DFT results

Ta₄Ge₃Sn in R3m; r²SCAN; density of states within about 0.2 eV of the Fermi level 0.649 states/eV per atom
orthorhombic KNbO₃, biaxial ε∥ = +1.2%, (001) plane; WC; energy relative to the unstrained cell 3.867 meV/atom; mean in-plane stress, positive in tension 3.963 GPa
RbKAgAs in P21/m; PBEsol; volume 30.4 Å³/atom
ZrCo₃Si₂ in P6/mmm; BEEF-vdW; volume 12.9 Å³/atom
RbSbO2 in C2/c, on the lattice of CsSbO2; AM05; computed band gap 2.25 eV
In₃Ga₂As₄P in Cm; PBEsol; longitudinal speed of sound in a polycrystal 4.455 km/s; transverse speed of sound in a polycrystal 2.481 km/s; elastic Debye temperature 280.2 K
MgZrNi4 in F-43m; PBEsol; energy of formation -0.43 eV/atom
MgAu₂Se₄ in I4₁/a; LDA; computed smallest direct gap 0.471 eV
GaGe in Cm; HSE06; volume 21.2 Å³/atom
Mo₂RhAg in Pmmm; PBEsol; transverse speed of sound in a polycrystal 3.147 km/s; elastic Debye temperature 424.7 K
CdHgSe₂ in I-42d; PET-OMAD-S (machine-learned potential); elastic constant C44 21.81 GPa; Poisson's ratio (Hill average) 0.369; longitudinal speed of sound in a polycrystal 3.193 km/s; transverse speed of sound in a polycrystal 1.453 km/s; elastic Debye temperature 159.7 K
A15 Mo3Sn in Pm-3n, -1.6% biaxial strain in the (110) plane; PET-MAD-S 1.6 (machine-learned potential); energy relative to the unstrained cell 9.844 meV/atom; mean in-plane stress, positive in tension -6.061 GPa
YVB₄ in P6/mmm; PBEsol; phonon-limited resistivity at 300 K 10.5 μΩ cm
AlB₄As₅ in R3m; HSE06; energy of formation -0.07 eV/atom
Pb2Fe2OS2F2 in I4/mmm, -3% biaxial strain in the (001) plane; HISS (remark: doubtful); computed band gap 2.22 eV
Ruddlesden-Popper Ba₂SnO₄ in I4/mmm, [110] axis strained uniaxially by +2%; TASK; computed smallest direct gap 4.515 eV
Hf3S3SeTe2 in P31m; vdW-DF3-opt2; density of states within about 0.2 eV of the Fermi level 0.107 states/eV per atom
Sn₂AsS in R-3m, [11-20] axis strained uniaxially by -3.6%; MS-PBEl; density of states within about 0.2 eV of the Fermi level 0.460 states/eV per atom; mean Fermi velocity 7.259 10⁵ m/s
RbK3S2 in P-4m2; HSE06; computed band gap 3.12 eV
Ge₈SiC in Imm2, biaxial ε∥ = -2.4%, (001) plane; HSE06; volume 19.5 Å³/atom
SiGeN₂O in P1, biaxial ε∥ = +1.5%, (001) plane; HSE06; longest distance from Si to its first shell of neighbours 1.750 Å; strain normal to the (001) plane -0.667 %
Li₂TlBiO₄ in I-42m; MACE-MPA-0 (machine-learned potential); volume 14.1 Å³/atom
Al₄PAs₂Sb in I-4; r²SCAN; transverse speed of sound in a polycrystal 3.457 km/s; elastic Debye temperature 397.8 K
Ca₂Li₂HfSe₅ in C2/m; r2SCAN+D3(BJ); mean electron mass 0.41 m_e
anti-CdI2-type Ti₂O in P-3m1, +4.5% shear, axes [11-20] and [1-100]; GFN1-xTB (tight binding) (remark: without LO-TO splitting); top optical phonon 345 cm-1
GaAlP2 in R-3m, +1% biaxial strain in the (0001) plane; PBEsol; volume 20.9 Å³/atom
Zr₄Ag in I4/mmm; SG4; volume 21.2 Å³/atom
cubic Mn₂NiGa; r2SCAN-L; density of states within about 0.2 eV of the Fermi level 1.427 states/eV per atom; mean Fermi velocity 1.913 10⁵ m/s; spin polarisation near the Fermi level -71.23 %; largest spin moment on one atom 3.501 μB
TiNbMoCo in F-43m; r²SCAN (remark: doubtful); mean Fermi velocity 3.623 10⁵ m/s
In₃GaP₃As in Amm2; PBEsol; volume 24.7 Å³/atom
BaPtCuZn in R3m; WC (remark: doubtful); mean Fermi velocity 4.670 10⁵ m/s
Sn₆O in P-31m; PBEsol; density 7.344 g/cm³; mean distance to the nearest neighbour 2.460 Å; lattice constant a 5.984 Å; lattice constant c 5.311 Å; mean distance from the Sn site to its first shell of neighbours 2.460 Å